Calculated properties

1. Ni₃CuO (Pm3̄m): r²SCAN cell volume per atom 10.5 Å³ per atom
2. KLuO₂ (R3̄m): r²SCAN+rVV10 cell volume per atom 15.1 Å³ per atom